DFT results

CuPt-type PtAg was studied in r²SCAN, where its density ρ equals 15.70 g/cm^3, its formation energy with respect to competing phases equals -26 meV per atom, its cohesive energy per atom equals 4.36 eV atom⁻¹ and its DOS(EF) equals 0.39 per eV per atom. Within r²SCAN, Ti2Ru4SnGe [I41/amd] is found to have a density ρ of 9.88 g/cm^3, a formation energy with respect to competing phases of 12 meV per atom and a cohesive energy per atom of 5.90 eV atom⁻¹. LuAg4Sc3S8 [Pm] was studied in r²SCAN, where its density ρ equals 5.07 g/cm^3, its formation energy with respect to competing phases equals 15 meV per atom and its cohesive energy per atom equals 4.64 eV atom⁻¹. When GaAsO4 (hexagonal, P3121) is measured, the density is 4.2 g/cm³. Within r²SCAN+rVV10, GaAsO4 [Cmcm] is found to have a density ρ of 5.26 g/cm^3, a formation energy with respect to competing phases of 15 meV per atom and a cohesive energy per atom of 4.61 eV atom⁻¹. Cd4SiS4Cl4 [F-43m] was studied in r²SCAN+rVV10, where its density ρ equals 4.30 g/cm^3, its formation energy with respect to competing phases equals 74 meV per atom and its cohesive energy per atom equals 3.12 eV atom⁻¹. Within r²SCAN+U, Fe5O8 [C2/m] is found to have a density ρ of 4.74 g/cm^3 and a formation energy with respect to competing phases of 116 meV per atom. Within r²SCAN+rVV10, Rb2InAlS4 [C2] is found to have a density ρ of 3.11 g/cm^3, a formation energy with respect to competing phases of 71 meV per atom and a cohesive energy per atom of 3.83 eV atom⁻¹. Within r²SCAN, Ti2CoNi2Ga [P-3m1] is found to have a density ρ of 7.39 g/cm^3, a formation energy with respect to competing phases of 9 meV per atom, a cohesive energy per atom of 4.87 eV atom⁻¹ and a DOS(EF) of 0.47 per eV per atom. LaNiZn [P-62m] was studied in r²SCAN, where its density ρ equals 7.38 g/cm^3, its formation energy with respect to competing phases equals 7 meV per atom, its cohesive energy per atom equals 3.70 eV atom⁻¹ and its DOS(EF) equals 0.70 per eV per atom. Within r²SCAN+rVV10, VCrP [Pnma] is found to have a density ρ of 6.08 g/cm^3, a formation energy with respect to competing phases of 11 meV per atom, a cohesive energy per atom of 4.73 eV atom⁻¹ and a DOS(EF) of 0.56 per eV per atom. Within r²SCAN+rVV10, PdCu2Be6 [I4/mmm] is found to have a density ρ of 5.64 g/cm^3, a formation energy with respect to competing phases of 88 meV per atom, a cohesive energy per atom of 4.16 eV atom⁻¹ and a DOS(EF) of 0.23 per eV per atom. Rb8AuMo8Sb7O48 [C2] was studied in r²SCAN, where its density ρ equals 4.94 g/cm^3, its formation energy with respect to competing phases equals 24 meV per atom and its cohesive energy per atom equals 4.75 eV atom⁻¹. Experimentally, Ta3Ge (Fe3P type, I-4) has a density of 14.83 g/cm³ (X-ray density, X-ray powder diffraction). Ta3Ge [P4/nmm] was studied in r²SCAN, where its density ρ equals 14.68 g/cm^3, its cohesive energy per atom equals 7.04 eV atom⁻¹ and its DOS(EF) equals 0.831 per eV per atom. Within r²SCAN, BaCaCdGa2GeO8 [Pc] is found to have a density ρ of 5.14 g/cm^3, a formation energy with respect to competing phases of 48 meV per atom and a cohesive energy per atom of 4.93 eV atom⁻¹. Dy3Rh4Ge13 [Pm-3n] was studied in r²SCAN, where its density ρ equals 8.53 g/cm^3, its formation energy with respect to competing phases equals 73 meV per atom and its DOS(EF) equals 0.27 per eV per atom. YInAs2 [P3m1] was studied in r²SCAN, where its density ρ equals 5.39 g/cm^3, its formation energy with respect to competing phases equals 229 meV per atom and its cohesive energy per atom equals 3.94 eV atom⁻¹. Within PBEsol, Zr3Rh2In2 [I4/mmm] is found to have a density ρ of 8.66 g/cm^3, a formation energy with respect to competing phases of 159 meV per atom and a DOS(EF) of 0.92 per eV per atom. Within r²SCAN, Y2Zn2S5 [C2/c] is found to have a density ρ of 3.73 g/cm^3, a formation energy with respect to competing phases of 90 meV per atom and a cohesive energy per atom of 4.56 eV atom⁻¹. PbVO4 [C2/c] was studied in r²SCAN+U, where its density ρ equals 5.50 g/cm^3 and its formation energy with respect to competing phases equals 26 meV per atom. Within HSEsol, GdCu8Mg3Si4PTe3Se12 [Pm] is found to have a density ρ of 5.05 g/cm^3 and a formation energy with respect to competing phases of 72 meV per atom. Cd4TeSe3 [I-42m] was studied in r²SCAN, where its density ρ equals 5.58 g/cm^3, its formation energy with respect to competing phases equals 8 meV per atom and its cohesive energy per atom equals 2.48 eV atom⁻¹. Within r²SCAN, IrSi2 [Pbca] is found to have a density ρ of 9.17 g/cm^3, a formation energy with respect to competing phases of 69 meV per atom, a cohesive energy per atom of 6.01 eV atom⁻¹ and a DOS(EF) of 0.10 per eV per atom. Within r²SCAN+rVV10, RbLiSn2 [R-3m] is found to have a density ρ of 4.22 g/cm^3, a cohesive energy per atom of 2.68 eV atom⁻¹ and a DOS(EF) of 0.066 per eV per atom. Ni9Al6Si10 [R3m] was studied in r²SCAN, where its density ρ equals 4.92 g/cm^3, its formation energy with respect to competing phases equals 25 meV per atom, its cohesive energy per atom equals 4.90 eV atom⁻¹ and its DOS(EF) equals 0.17 per eV per atom. Zr2S [P63/mmc] was studied in r²SCAN+rVV10, where its density ρ equals 5.86 g/cm^3, its formation energy with respect to competing phases equals 35 meV per atom, its cohesive energy per atom equals 6.27 eV atom⁻¹ and its DOS(EF) equals 0.36 per eV per atom. Within LDA, MoSiAs [Pnma] is found to have a density ρ of 7.47 g/cm^3, a formation energy with respect to competing phases of 164 meV per atom and a DOS(EF) of 0.56 per eV per atom. As measured, CaNb2O6 (Pbcn) has a density of 4.76 g/cm³ (from XRD lattice parameters). aeschynite-type CaNb2O6 was studied in r²SCAN, where its density ρ equals 4.78 g/cm^3, its formation energy with respect to competing phases equals -31 meV per atom and its cohesive energy per atom equals 6.66 eV atom⁻¹. Within r²SCAN, RhIr2 [Immm] is found to have a density ρ of 19.24 g/cm^3, a formation energy with respect to competing phases of -5 meV per atom, a cohesive energy per atom of 6.59 eV atom⁻¹ and a DOS(EF) of 0.92 per eV per atom. In the lab, LiVO3 (monoclinic, C2/c) shows a density of 3.0005 g/cm³. LiVO3 [P2_1/c] was studied in r²SCAN+U, where its density ρ equals 3.01 g/cm^3. Within r²SCAN+rVV10, ThTe2 [Pnma] is found to have a density ρ of 8.52 g/cm^3, a formation energy with respect to competing phases of -43 meV per atom and a cohesive energy per atom of 5.17 eV atom⁻¹. Within r²SCAN+rVV10, Ca3SiO [Pnma] is found to have a density ρ of 2.65 g/cm^3, a formation energy with respect to competing phases of -30 meV per atom and a cohesive energy per atom of 4.54 eV atom⁻¹. TaNi2Pd [I4/mmm] was studied in r²SCAN, where its density ρ equals 12.80 g/cm^3, its formation energy with respect to competing phases equals 65 meV per atom, its cohesive energy per atom equals 5.66 eV atom⁻¹ and its DOS(EF) equals 0.35 per eV per atom.